Calculated properties

According to HSE06, interstitial O in orthorhombic Y2W3O12 (Pbcn) has a charge-state transition level (−/2−) referenced to the VBM of 4.03 eV and a charge-state transition level (−/2−) under the CBM of 2.12 eV.

According to PBE0, a defect pair of an Y dopant on a Zr site and a vacant O site (Y_{Zr}–Va_{O}) in monoclinic zirconium oxide (#14) has a charge-state transition level (+/0) referenced to the VBM of 4.25 eV and an acceptor ionization energy (0/−) of 4.86 eV.

At the r2SCAN with HSE06 band edges level, Nd on Te's site in MgTe2O5 (Pbcn) (remark: further charges may be stable; 4f levels left out) shows an acceptor ionization energy (0/−) of 0.81 eV and a charge-state transition level (0/−) under the CBM of 2.56 eV.

At the HSE06 level, Ge on Sb's site in Ca5Al2Sb6 (Pbam) (site 4h at 0.02 0.4 0.5) (remark: further charges may be stable) shows an acceptor ionization energy (0/−) of 0.24 eV and a charge-state transition level (0/−) under the CBM of 0.39 eV.

At the DD-RSH-CAM level, K on Ba's site in BaBiSbO6 (P-31c) shows a charge-state transition level (+/0) referenced to the VBM of 1.79 eV, a donor ionization energy (+/0) of 3.15 eV, an acceptor ionization energy (0/−) of 2.15 eV and a charge-state transition level (0/−) under the CBM of 2.79 eV.

At the DD-RSH-CAM level, Sr vacancy in SrY2Si3O10 (P-1) shows a charge-state transition level (2+/+) referenced to the VBM of 2.33 eV and a charge-state transition level (2+/+) under the CBM of 6.52 eV.

According to DD-RSH-CAM, a Cu-on-Ga antisite defect (Cu_{Ga}) in chalcopyrite CGSe has a charge-state transition level (−/2−) referenced to the VBM of 1.58 eV and a charge-state transition level (−/2−) under the CBM of 0.43 eV.

At the HSE06 level, a S dopant on a F site (S_{F}) in strontium pentafluoroaluminate (#14) (4e site (0.22, 0.61, 0.85)) (remark: further charges may be stable) shows an acceptor ionization energy (0/−) of 5.33 eV and a charge-state transition level (0/−) under the CBM of 4.49 eV.

According to HSE06, a Zr dopant on a La site (Zr_{La}) in langasite-type La3Ga5SnO14 (remark: By its imaginary polar vibration the perfect crystal would distort at 0 K, and these numbers are for the undistorted form) has a charge-state transition level (2+/+) referenced to the VBM of 0.80 eV, a charge-state transition level (2+/+) under the CBM of 4.37 eV, a charge-state transition level (+/−) referenced to the VBM of 4.32 eV and a charge-state transition level (+/−) under the CBM of 0.86 eV.

According to HSE06, O vacancy in tetragonal zircon BiVO4 (I41/amd) (remark: further charges may be stable) has a charge-state transition level (2+/+) referenced to the VBM of 2.51 eV, a charge-state transition level (2+/+) under the CBM of 1.24 eV, a charge-state transition level (+/0) referenced to the VBM of 3.48 eV and a donor ionization energy (+/0) of 0.27 eV.

At the HSE06 level, Mg on B's site next to a vacancy of B in h-BN (P63/mmc) (remark: Mg_B–v_B(-3) may not be converged; Mg_B–v_B(-4) may not be converged; Mg_B–v_B can rearrange into a lower defect) shows a charge-state transition level (3−/4−) referenced to the VBM of 5.30 eV and a charge-state transition level (3−/4−) under the CBM of 0.25 eV.

According to r2SCAN+rVV10 with HSE06 band edges, Ho on Hg's site in Hg3CdS4 (I-42m) (site 4d at 0 0.5 0.25) (remark: 4f levels left out) has a charge-state transition level (+/0) referenced to the VBM of 0.82 eV and a donor ionization energy (+/0) of 0.00 eV.

According to HSE06, a vacant Zn site (Va_{Zn}) in ZnSiAsP (#9) (remark: further charges may be stable) has a charge-state transition level (−/2−) referenced to the VBM of 0.66 eV and a charge-state transition level (−/2−) under the CBM of 1.15 eV.

According to r2SCAN with HSE06 band edges, the H interstitial (H_{i}) in parascandolaite (potassium trifluoromagnesate) has a charge-state transition level (+/0) referenced to the VBM of 6.46 eV, a donor ionization energy (+/0) of 3.15 eV, an acceptor ionization energy (0/−) of 6.60 eV and a charge-state transition level (0/−) under the CBM of 3.01 eV.

At the r²SCAN level, a defect pair of a Ga dopant on a Si site and a Ge dopant on a Si site (Ga_{Si}–Ge_{Si}) in 4H-carborundum shows an acceptor ionization energy (0/−) of 0.13 eV.

When Ge (diamond, Fd-3m) is measured, the defect level above the valence band is 0.0102 eV (for Al, acceptor). At the r2SCAN with HSE06 band edges level, substitutional Al (Al_{Ge}) in hexagonal-diamond germanium (#194) shows an acceptor ionization energy (0/−) of 0.02 eV and a charge-state transition level (0/−) under the CBM of 0.37 eV.